TiN(100) (clean surface), reaction Mo(MeCp)(CO)2(NO) → O* + C8H7MoNO2* (Mo(MeCp)(CO)2(NO) = dicarbonyl(methylcyclopentadienyl)(nitrosyl)molybdenum) at a full inhibitor layer of butanethiol (bound by BuSH → C4H9S* + ½ H2; 5.6 per nm²), less one molecule per cell,, supercell area 1.78 nm², p_gas = 10 Pa | transition-state theory on optB88-vdW//r2SCAN+rVV10 (remark: not checked against measurements; an unconfirmed saddle; the reference layer relaxed to a lower form; with estimated vibrations) | activation energy for reaction out of the adsorbed state from the Arrhenius equation at 250 °C 1.92 eV | base-10 logarithm of the unimolecular rate constant from the adsorbed state in s⁻¹ at 250 °C -8.0 | log10 of the reverse rate constant in s⁻¹ at 250 °C 0.5 | log10(forward TOF / s⁻¹) at 250 °C, without the back reaction -15.6
Cu (111), bare, reaction Hf(NMe2)4 → C8H23HfN4* + H* (by C-H scission; Hf(NMe2)4 = tetrakis(dimethylamido)hafnium) at a full inhibitor layer of butyl(dimethylamino)dimethylsilane (bound by SiMe2(nBu)(NMe2) → SiC8H20N* + ½ H2; 1.3 per nm²), supercell area 1.48 nm², p_gas = 10 Pa | transition-state theory on r2SCAN+rVV10 (remark: not checked against measurements; with estimated vibrations) | activation energy for reaction out of the adsorbed state from the Arrhenius equation at 250 °C 1.33 eV | log10 of the prefactor of the reaction from the adsorbed state in s⁻¹ at 250 °C 9.9 | base-10 logarithm of the unimolecular rate constant from the adsorbed state in s⁻¹ at 250 °C -3.0 | log10 of the reverse rate constant in s⁻¹ at 250 °C 8.3 | log10 of the reactive sticking coefficient at 250 °C -14.6
SiC (4H polytype, (0001) surface, one H bound to each top Si), reaction Si-H* + RuCp2 → Si-Ru(C5H5)* + CpH (RuCp2 = bis(cyclopentadienyl)ruthenium), supercell area 0.98 nm², p_gas = 10 Pa | transition-state theory on r2SCAN+rVV10 (remark: this method missed its lab check on sticking probabilities; a higher saddle may lie on the way; on the hexagonally stacked one of this polytype's two terraces) | activation energy for reaction out of the adsorbed state from the Arrhenius equation at 250 °C 3.06 eV | log10 of the prefactor of the reaction from the adsorbed state in s⁻¹ at 250 °C 13.0 | base-10 logarithm of the unimolecular rate constant from the adsorbed state in s⁻¹ at 250 °C -16.5 | log10 of the reverse rate constant in s⁻¹ at 250 °C 9.0 | log10 of the reactive sticking coefficient at 250 °C -29.8
Cu2O(100) model of the Cu native oxide, with 5.6 bridging OH sites per nm², reaction O-H* + Mo(NMe2)4 → O-Mo(NMe2)3* + HNMe2 (Mo(NMe2)4 = tetrakis(dimethylamido)molybdenum), supercell area 1.43 nm², p_gas = 10 Pa | transition-state theory on HSE06-D3(BJ)//r2SCAN+rVV10 (remark: r2SCAN+rVV10 missed its lab check on sticking probabilities) | activation energy for reaction out of the adsorbed state from the Arrhenius equation at 250 °C 0.54 eV | base-10 logarithm of the unimolecular rate constant from the adsorbed state in s⁻¹ at 250 °C 5.6 | log10 of the reverse rate constant in s⁻¹ at 250 °C 2.9 | log10 of the reactive sticking coefficient at 250 °C -1.3